{"compound": "La4BiPS2", "space_group": "P2/m", "method": "r2SCAN+rVV10", "La 5d projected DOS at the Fermi level (states/eV per La atom)": 0.60, "La 4f projected DOS at the Fermi level (states/eV per La atom)": 0.11, "Bi 6s projected DOS at the Fermi level (states/eV per Bi atom)": 0.001, "Bi 6p projected DOS at the Fermi level (states/eV per Bi atom)": 0.13, "P 3p projected DOS at the Fermi level (states/eV per P atom)": 0.075, "S 3p projected DOS at the Fermi level (states/eV per S atom)": 0.050}
{"compound": "InRu₂Ta", "space_group": "P4/mmm, No. 123", "method": "DFT (r2SCAN)", "Ru 4d projected DOS at the Fermi level (states/eV per Ru atom)": 0.078, "Ta 5d projected DOS at the Fermi level (states/eV per Ta atom)": 0.12, "In 5s projected DOS at the Fermi level (states/eV per In atom)": 0.018, "In 5p projected DOS at the Fermi level (states/eV per In atom)": 0.017}
{"compound": "Ac₃Ga₅InO₁₄", "space_group": "P321, No. 150", "method": "DFT (r2SCAN)", "In 5s projected DOS at the Fermi level (states/eV per In atom)": 0.00, "In 5p projected DOS at the Fermi level (states/eV per In atom)": 0.014, "Ga 4s projected DOS at the Fermi level (states/eV per Ga atom)": 0.001, "Ga 4p projected DOS at the Fermi level (states/eV per Ga atom)": 0.007, "Ac 6d projected DOS at the Fermi level (states/eV per Ac atom)": 0.035, "Ac 5f projected DOS at the Fermi level (states/eV per Ac atom)": 0.034}
{"compound": "B₂Ir₂Tb", "space_group": "Fddd, No. 70", "method": "DFT (r2SCAN)", "Tb 5d projected DOS at the Fermi level (states/eV per Tb atom)": 0.84, "Ir 5d projected DOS at the Fermi level (states/eV per Ir atom)": 0.29, "B 2p projected DOS at the Fermi level (states/eV per B atom)": 0.19}
{"compound": "As₄Mn₅", "space_group": "I4/m, No. 87", "method": "DFT (r2SCAN)", "Mn 3d projected DOS at the Fermi level (states/eV per Mn atom)": 0.54, "As 4s projected DOS at the Fermi level (states/eV per As atom)": 0.023, "As 4p projected DOS at the Fermi level (states/eV per As atom)": 0.39}
{"compound": "Ag₂AlLa", "space_group": "Pnma, No. 62", "method": "DFT (r2SCAN)", "La 5d projected DOS at the Fermi level (states/eV per La atom)": 1.11, "La 4f projected DOS at the Fermi level (states/eV per La atom)": 0.090, "Ag 4d projected DOS at the Fermi level (states/eV per Ag atom)": 0.055, "Al 3p projected DOS at the Fermi level (states/eV per Al atom)": 0.56}
{"compound": "Co₂RuY₆", "space_group": "Immm, No. 71", "method": "DFT (r2SCAN)", "Y 4d projected DOS at the Fermi level (states/eV per Y atom)": 0.62, "Co 3d projected DOS at the Fermi level (states/eV per Co atom)": 0.77, "Ru 4d projected DOS at the Fermi level (states/eV per Ru atom)": 0.27}
{"compound": "Ge₃LiSr₂", "space_group": "Fddd, No. 70", "method": "DFT (r2SCAN)", "Sr 4d projected DOS at the Fermi level (states/eV per Sr atom)": 0.17, "Ge 4s projected DOS at the Fermi level (states/eV per Ge atom)": 0.003, "Ge 4p projected DOS at the Fermi level (states/eV per Ge atom)": 0.17}
{"compound": "GaInNSr₂", "space_group": "P2₁/m, No. 11", "method": "r2SCAN+rVV10", "Sr 4d projected DOS at the Fermi level (states/eV per Sr atom)": 0.26, "In 5s projected DOS at the Fermi level (states/eV per In atom)": 0.018, "In 5p projected DOS at the Fermi level (states/eV per In atom)": 0.89, "Ga 4s projected DOS at the Fermi level (states/eV per Ga atom)": 0.013, "Ga 4p projected DOS at the Fermi level (states/eV per Ga atom)": 0.21, "N 2p projected DOS at the Fermi level (states/eV per N atom)": 0.077}
{"compound": "CoSc₄Se", "space_group": "Pnma, No. 62", "method": "DFT (r2SCAN)", "Sc 3d projected DOS at the Fermi level (states/eV per Sc atom)": 0.75, "Co 3d projected DOS at the Fermi level (states/eV per Co atom)": 0.39, "Se 4p projected DOS at the Fermi level (states/eV per Se atom)": 0.028}
{"compound": "Ba4PdCu", "space_group": "P2/m", "method": "r2SCAN+rVV10", "Ba 5d projected DOS at the Fermi level (states/eV per Ba atom)": 0.81, "Pd 4d projected DOS at the Fermi level (states/eV per Pd atom)": 0.036, "Cu 3d projected DOS at the Fermi level (states/eV per Cu atom)": 0.020}
{"compound": "AuCuIn", "space_group": "Imma, No. 74", "method": "DFT (r2SCAN)", "Cu 3d projected DOS at the Fermi level (states/eV per Cu atom)": 0.091, "Au 5d projected DOS at the Fermi level (states/eV per Au atom)": 0.096, "In 5s projected DOS at the Fermi level (states/eV per In atom)": 0.13, "In 5p projected DOS at the Fermi level (states/eV per In atom)": 0.36}
{"compound": "BNi₆Sr₂", "space_group": "Fm-3m, No. 225", "method": "DFT (r2SCAN)", "Sr 4d projected DOS at the Fermi level (states/eV per Sr atom)": 0.11, "Ni 3d projected DOS at the Fermi level (states/eV per Ni atom)": 0.44, "B 2p projected DOS at the Fermi level (states/eV per B atom)": 0.12}
{"compound": "CSc₄SeTe₂", "space_group": "P2/m, No. 10", "method": "DFT (r2SCAN)", "Sc 3d projected DOS at the Fermi level (states/eV per Sc atom)": 0.67, "C 2p projected DOS at the Fermi level (states/eV per C atom)": 0.048, "Te 5s projected DOS at the Fermi level (states/eV per Te atom)": 0.003, "Te 5p projected DOS at the Fermi level (states/eV per Te atom)": 0.084, "Se 4p projected DOS at the Fermi level (states/eV per Se atom)": 0.040}
{"compound": "Ba6AsTe2Br3", "space_group": "C2/m", "method": "r2SCAN+rVV10", "Ba 5d projected DOS at the Fermi level (states/eV per Ba atom)": 0.64, "As 4s projected DOS at the Fermi level (states/eV per As atom)": 0.002, "As 4p projected DOS at the Fermi level (states/eV per As atom)": 0.047, "Te 5s projected DOS at the Fermi level (states/eV per Te atom)": 0.002, "Te 5p projected DOS at the Fermi level (states/eV per Te atom)": 0.032, "Br 4p projected DOS at the Fermi level (states/eV per Br atom)": 0.027}
{"compound": "Fe₂P₂Zr", "space_group": "P-3m1, No. 164", "method": "DFT (r2SCAN)", "Zr 4d projected DOS at the Fermi level (states/eV per Zr atom)": 0.55, "Fe 3d projected DOS at the Fermi level (states/eV per Fe atom)": 1.03, "P 3p projected DOS at the Fermi level (states/eV per P atom)": 0.12}